Computed values

Calculations on the (Zn_{Si} + Sb_{Si}) complex in diamond cubic Si [#227] (charge 0, spin 1/2, about Cs symmetry, nucleus: Si with 3 Si at 2.33 to 2.36 Å and 1 Zn at 2.40 Å, with the most spin, mean of 2 alike) with HSE06 (remark: probably depends on the cell's size) yield a local spin population from Voronoi analysis of 0.166 electrons, a site-projected net spin of s character (PAW sphere) of 0.008 electrons, a p-projected spin magnetization within the atom's PAW sphere of 0.070 electrons and a d contribution to the site's PAW-sphere spin magnetisation of 0.002 electrons.